First-principles data

ordered Hf0.5Zr0.5V3Ge2 [Amm2, orthorhombic], +1.2% biaxial strain parallel to (001) / r²SCAN / maximum first-shell V–neighbour separation r_max 3.359 Å / ε_zz (z normal to the (001) plane) -0.768 %
hafnium tungsten nitride HfWN2 [P-6, hexagonal] / PBEsol / mean atomic volume 11.3 Å^3/atom